Computed values

Compound; Space group; System; experiment; Method; Remark; Result
yttrium cobalt telluride Y3CoTe; P2_1/m, monoclinic; -; -; HSE03; -; D(E) averaged from about 0.2 eV below to about 0.2 eV above EF 0.585 states/eV per atom
HfNbIn intermetallic; I4mm, tetragonal; (110) surface plane, slab thickness = 12.5 Å; -; DFT (r2SCAN); -; D(E) averaged from about 0.2 eV below to about 0.2 eV above EF 1.319 states/eV per atom
CaRhPtGa2; P4/nmm; (100) surface, 4.2 Å film; -; r2SCAN+rVV10; doubtful; D(E) averaged from about 0.2 eV below to about 0.2 eV above EF 0.575 states/eV per atom
hexagonal close-packed Ni; -; -; Ni (fcc, Fm-3m): ordered moment 0.6 μB (for Ni, 0 K, neutron diffraction); TASK; -; "D(E) averaged from about 0.2 eV below to about 0.2 eV above EF 1.831 states/eV per atom; average vF 2.222 10⁵ m/s; near-EF spin polarization -85.67 %; maximum spin magnetic moment on a single atom 0.708 μ_B"
cobalt zinc germanide Co3Zn2Ge2; R-3m, rhombohedral; (0001) surface plane, slab thickness = 12.9 Å; -; DFT (PBEsol); -; D(E) averaged from about 0.2 eV below to about 0.2 eV above EF 0.624 states/eV per atom
LaPdAg2In4; R-3m; -; -; DFT (r2SCAN); -; D(E) averaged from about 0.2 eV below to about 0.2 eV above EF 0.415 states/eV per atom
niobium cobalt boride NbCo2B2; Cmc2_1, orthorhombic; -; -; DFT (PBEsol); -; D(E) averaged from about 0.2 eV below to about 0.2 eV above EF 0.721 states/eV per atom
hafnium rhodium silicide HfRhSi; -; (100) film, approximately 13 Å thick, with Ti on the outermost Hf sites; -; HISS; -; D(E) averaged from about 0.2 eV below to about 0.2 eV above EF 0.290 states/eV per atom
yttrium indium nitride Y2InN; Cmcm, orthorhombic; (001) surface plane, slab thickness = 12.0 Å; -; r2SCAN+SOC; -; D(E) averaged from about 0.2 eV below to about 0.2 eV above EF 0.574 states/eV per atom
NbNi2 intermetallic; Cmcm, orthorhombic; (001) surface plane, slab thickness = 11.0 Å; -; DFT (r2SCAN); -; D(E) averaged from about 0.2 eV below to about 0.2 eV above EF 0.596 states/eV per atom
LaPtPdIn; -; (10-10) film, about 8 Å thick, with Lu for the outermost La; -; rev-vdW-DF2; -; D(E) averaged from about 0.2 eV below to about 0.2 eV above EF 0.588 states/eV per atom
VWAsP; Pmn2_1, orthorhombic; (100) surface plane, slab thickness = 9.8 Å; -; DFT (r2SCAN); -; D(E) averaged from about 0.2 eV below to about 0.2 eV above EF 0.596 states/eV per atom